Simulation summary

Calculations on orthorhombic NaGe3P3 (Pmc21) with r2SCAN+rVV10 yield an enthalpy of formation of -0.21 eV per atom.

With r2SCAN+rVV10, we obtain for tetragonal Rb2LiCuTe2 (P-4m2) an enthalpy of formation of -0.92 eV per atom.

With r2SCAN+D4, we obtain for monoclinic NO3Br (P21/m) an enthalpy of formation of -0.05 eV per atom.

Calculations on cubic MoO3 with DFT (r2SCAN) yield an enthalpy of formation of -1.95 eV per atom. As measured, MoO3 (Pnma) has a formation enthalpy of -180 kcal/mol.

Calculations on monoclinic RbFeSe2 (C2/c) with r2SCAN+rVV10 yield an enthalpy of formation of -0.93 eV per atom.

Calculations on LiYAsH (P-6m2) with DFT (r2SCAN) yield an enthalpy of formation of -1.11 eV per atom.

With DFT (r2SCAN), we obtain for rhombohedral Pb2GaNbO6 (R3) an enthalpy of formation of -2.05 eV per atom.

Calculations on rhombohedral CaGe2As2 (R-3m) with DFT (r2SCAN) yield an enthalpy of formation of -0.47 eV per atom.